Calculated properties

PBE run on Li2NbSbO6 (R-3) finished: electron band mass = 0.69 m_0
r2SCAN run on ilmenite-type MnNiO3 (R-3), +3% uniaxial strain along [1-100] (remark: not the ground state; doubtful) finished: electron band mass = 1.73 m_0